Calculated properties

Hf$_2$PbC (hafnium lead carbide) [No. 194] by MACE-MPA-0 (machine-learned potential) -> E$_f$ -0.68 eV/atom
CuIn4 [C2/m] by PET-MAD-S 1.6 (machine-learned potential) (remark: doubtful: it relaxed to a cell whose proportions differ from the given one's by over 8%) -> E$_f$ 0.06 eV/atom
IrPtCu$_6$ [No. 187] by PBEsol -> E$_f$ 0.03 eV/atom
Li$_2$TaNbO$_6$ [No. 83] by PBEsol -> E$_f$ -2.60 eV/atom
Ta$_3$Nb$_4$C$_7$ [No. 12] by MACE-MPA-0 (machine-learned potential) -> E$_f$ -0.59 eV/atom
SiO$_2$ (silicon dioxide) [No. 139] by MACE-MPA-0 (machine-learned potential) -> E$_f$ -2.97 eV/atom [lab value: SiO2 (phase not stated): formation enthalpy = -3.147 eV/atom (298.15 K, solid)]
B$_2$NP [No. 160] by MACE-MPA-0 (machine-learned potential) -> E$_f$ -0.32 eV/atom
MoReSe$_4$ [No. 187] by r²SCAN (remark: doubtful: it includes the strain energy of another functional's geometry) -> E$_f$ -0.41 eV/atom
PbSiAs$_2$ [No. 160] by rVV10 -> E$_f$ 0.13 eV/atom
Pb$_2$SnTiO$_6$ [No. 99] by MACE-MPA-0 (machine-learned potential) -> E$_f$ -2.00 eV/atom
Ga$_7$AlP$_8$ [No. 156] by PET-OMAD-S (machine-learned potential) -> E$_f$ -0.42 eV/atom
Ir$_2$GaSb [No. 187] by r²SCAN (remark: doubtful: it includes the strain energy of another functional's geometry) -> E$_f$ -0.29 eV/atom